Computed values

At the HSE06 on r2SCAN geometries level, an In atom (neighbours O at 2.06, 2.09, 2.12 and 2.22 Å; H at 1.82 Å; nearest metal In at 3.20 Å; 1.82 Å from the defect) at an O vacancy holding two H (charge 0; as one H on metal and a hydroxyl; the missing O was bonded to 3 In; nearest metals In at 2.0 Å, In at 2.1 Å, In at 2.3 Å, Zn at 3.0 Å and Zn at 3.2 Å) in InGaZnO4 in the amorphous state (remark: such values missed their lab check, which had only other elements; a learned potential made the glass; it may ionize in a larger cell; includes a lasting rearrangement of the glass) shows a quadrupole coupling C_Q of ¹¹⁵In of -103 MHz and a field-gradient asymmetry η of 0.67.